DFT results

With r²SCAN+U with independent particles and r²SCAN+U's gap, at long wavelengths, we obtain for triclinic Cu3MgO14V4 in P1 an IPA birefringence Δn(0) in the static limit of 0.212 and a long-wavelength refractive index (IPA) of 2.19.
With r²SCAN+U with independent particles and r²SCAN+U's gap, at long wavelengths, we obtain for monoclinic BFe2O4 in P21/c an IPA birefringence Δn(0) in the static limit of 0.169 and a long-wavelength refractive index (IPA) of 2.23.
With an independent-particle absorption spectrum (r²SCAN, shifted to HSE06's gap), we obtain for rhombohedral InScSe2 in R-3m an IPA birefringence Δn(0) in the static limit of 0.233, a polarization-dependent absorption edge shift of 0.31 eV, a long-wavelength refractive index (IPA) of 3.07, an ε∞ (IPA) of 9.42 and a calculated absorption onset relative to the band gap of 1.48 eV.
As measured, GeO2 (P42/mnm) has a refractive index of 2.016 (crystalline, 6-coordinated Ge, at 589 nm, mean over crystal directions if anisotropic). As measured, GeO2 (hexagonal, P3121) has a size of the birefringence of 0.04. With r²SCAN with independent particles and HSE06's gap, at long wavelengths, we obtain for rutile germania in P42/mnm an IPA birefringence Δn(0) in the static limit of 0.077 and a long-wavelength refractive index (IPA) of 1.91.